First-principles data

With PBEsol ΔSCF on r²SCAN+rVV10 geometries, we obtain for a C atom (in CO; bonded to O, and to 3 Ru of the surface) of reacted RuCpEt(CO)2 (split into C8H10ORu (on Ru) and CO (on Ru)) on clean Ru(0001) surface (adsorbed at an areal density of 0.99/nm²) (remark: not checked against measurements; other products may be lower) a core-level C 1s binding-energy shift (relative to C bonded to O and Ru in gaseous RuCpEt(CO)2, after adding the adsorbate-free surface's work function) of -2.40 eV. With B3LYP-D4/C-PCM with 12 explicit outer waters, we obtain for [Cu(C$_{2}$H$_{7}$NO)(H$_{2}$O)]+ in aqueous media (linear, singlet, ligand bound by 1 amine N, protonated at alcohol O; ligand, in any protonation state: ethanolamine) a mean bond length from Cu to the ligand's amine N of 1.920 Å, a mean bond length from Cu to water of 1.909 Å, a number of hydrogen bonds donated to the outer waters of 4 and a number of hydrogen bonds accepted from the outer waters of 3. With LAK on r²SCAN geometries, we obtain for an O atom (bonded to 2 Ga and 1 Zn; 2.72 Å from the defect) at interstitial H (charge -1; as H on metal; nearest metals Ga at 1.5 Å, Zn at 1.7 Å, Ga at 2.9 Å, Ga at 3.3 Å and Ga at 3.4 Å) in amorphous indium gallium zinc oxide with an atomic ratio of In:Ga:Zn = 1:4:1 (remark: such values missed their lab check; a learned potential made the glass; usually not the lowest form at this charge) a quadrupole coupling C_Q of ¹⁷O of 5.22 MHz. Calculations on S on Si's site next to a vacancy of Si in diamond cubic Si (space group Fd-3m) (net spin 0 μB at charge 0 and 1 μB at charge -1) with DFT-r2SCAN (remark: the spin is unsure; one charge would lose its carrier to a band; such values missed their lab check) yield a relaxation energy (charge 0, from the geometry of charge -1) of 0.18 eV, a Huang Rhys factor (charge 0, from the geometry of charge -1) of 12, an effective phonon energy (charge 0, along the 0/-1 configuration coordinate) of 16 meV, a relaxation energy (charge -1, from the geometry of charge 0) of 0.12 eV, a Huang Rhys factor (charge -1, from the geometry of charge 0) of 11 and an effective phonon energy (charge -1, along the 0/-1 configuration coordinate) of 11 meV. With HSE06 ΔSCF on r²SCAN+rVV10 geometries, we obtain for a surface Hf atom (bonded to 6 O, and to O of the adsorbate; 1.3 Å below the adsorbate-free surface's top heavy atom; one of 2 alike) beside intact adsorbed HCOOH on bare monoclinic HfO2(-111) (coverage 0.76 per nm²) (remark: its lab check passed, but had no case like this; at best metastable, as a reacted form is lower; less sure for a transition metal in a compound) a core-level Hf 4f7/2 binding-energy shift (relative to the substrate's own line) of 0.07 eV. With transition-state theory on PBE0-D3(BJ), we obtain for the gas-phase reaction BiH2(SMe) → BiH + MeSH (remark: not checked against measurements; the products need a change of spin) a log10 of the high-pressure rate constant in s⁻¹ (200 °C) of 1.0, a log10 of the high-pressure rate constant in s⁻¹ (300 °C) of 3.2 and a log10 of the high-pressure rate constant in s⁻¹ (400 °C) of 4.7. With r²SCAN+rVV10, we obtain for a free-standing (0001) film of 3 cation layers cut from wurtzite (P63mc) ZnO (2×2 cell, with 2 × (OH⁻ added on the positive face and H⁺ added on the negative face) per 36 Å² cell) (remark: not checked against measurements) a mean bond length of O bound to 4 cations (at the polarization's positive face) of 1.98 Å, a mean Bader charge of O bound to 4 cations (at the polarization's positive face) of -1.26 e, a mean bond length of OH bound to 3 cations (at the polarization's positive face) of 2.17 Å and a mean Bader charge of OH bound to 3 cations (at the polarization's positive face) of -0.69 e. With RPBE-D3//r²SCAN+rVV10, we obtain for isobutene adsorbed on α-cristobalite SiO2(101) with 4.9 single silanols per nm² (molecular adsorption, coverage 0.61 nm⁻²) (remark: the same calculation in r2SCAN+rVV10 missed its lab check) an adsorption energy (negative if bound) of -0.51 eV. With DFT-r2SCAN, we obtain for the F–vacancy complex (F$_{C}$–V$_{Si}$) in 4H-SiC (C on h and Si on k, m = 0 μB at charge -1, m = 1 μB at charge -2, q = -2 in a metastable configuration) a mass-weighted displacement ΔQ between the charge states (-1/-2) of 1.70 amu^½ Å and a largest displacement of an atom between the charge states (-1/-2) of 0.34 Å. With rev-vdW-DF2 + harmonic transition-state theory, we obtain for inward diffusion of O at the Ru/Si-terminated CsCl-type RuSi(110) surface (the most weakly bound atom of an adsorbed layer of 5.5 O atoms/nm² (4 per cell), with the others left on the surface, from its most stable site on the surface to that 2.15 to 4.3 Å deep) (remark: not checked against measurements; the layer reconstructs the surface, and other reconstructions may be lower) a log10 of the rate constant in s⁻¹ (200 °C) of -26.3, a log10 of the rate constant in s⁻¹ (300 °C) of -19.5 and a log10 of the rate constant in s⁻¹ (400 °C) of -14.6. Calculations on gaseous Cu(CO)2 (name: dicarbonylcopper) with ωB97M-V//ωB97X-D3(BJ) yield a C 2p share of the orbital emptied by vertical ionization of 62 %, a O 2p share of the orbital emptied by vertical ionization of 24 %, a share of the orbital emptied by vertical ionization that lies outside the free atoms' occupied shells of 15 % and a root-mean-square radius of the orbital emptied by vertical ionization of 2.2 Å. With HSE06 on r²SCAN+rVV10 geometries, we obtain for a 3-layer stack of H-MoTe2 in AbA CaC AcA stacking (sites lettered from the bottom, anions in capitals) (remark: not checked against measurements) a valence band maximum relative to the vacuum above (at K) of -5.154 eV, a share of the valence band maximum on layer 1 from the bottom of 99 %, a share of the valence band maximum on layer 2 from the bottom of 1 %, a share of the valence band maximum on layer 3 from the bottom of 0.00 %, a conduction band minimum relative to the vacuum above (at 0.60 of the way from Γ to K) of -3.763 eV and a share of the conduction band minimum on layer 1 from the bottom of 15 %. With LAK on r²SCAN geometries, we obtain for an O atom (neighbours Zn at 1.85 Å (which has 3 O), In at 2.07 Å (4 O), In at 2.17 Å (6 O); 3.17 Å from the defect) at an O vacancy (charge +1; the missing O was bonded to 1 In, 1 Ga and 1 Zn; nearest metals Ga at 1.6 Å, In at 2.3 Å, Zn at 2.6 Å, Ga at 3.4 Å and Zn at 3.5 Å) in amorphous indium gallium zinc oxide with an atomic ratio of In:Ga:Zn = 2:1:1 (remark: a learned potential made the glass; this form is never the stable one in HSE06) a net s spin on the atom (in its PAW sphere) of 0.004 electrons and a net p spin on the atom (in its PAW sphere) of 0.068 electrons. Calculations on Zr-substituted anatase TiO$_{2}$ (1 Zr on Ti sites per 8 formula units) (0% biaxially strained (101) film, P-42m structure, axes as in the parent anatase cell) with r²SCAN+rVV10 (remark: not checked against measurements) yield a lattice constant a of 3.801 Å, a lattice constant b of 3.801 Å, a lattice constant c of 9.701 Å and a volume per formula unit of 35.05 Å³. Calculations on a 5-layer stack of WS2 in AbA BcB CaC AcA BaB stacking (sites lettered from the bottom, anions in capitals) with rev-vdW-DF2 with spin-orbit coupling (remark: not checked against measurements) yield a conduction band minimum relative to the vacuum above (at 0.53 of the way from Γ to K) of -4.361 eV, a share of the conduction band minimum on layer 1 from the bottom of 34 %, a share of the conduction band minimum on layer 2 from the bottom of 40 %, a share of the conduction band minimum on layer 3 from the bottom of 21 %, a share of the conduction band minimum on layer 4 from the bottom of 4 % and a share of the conduction band minimum on layer 5 from the bottom of 1 %. With r²SCAN-D4//ωB97X-D3(BJ), we obtain for the gas-phase dissociation AlMe(OiPr) → AlMe + OiPr (remark: not checked against measurements) a bond dissociation energy at 0 K of 3.56 eV.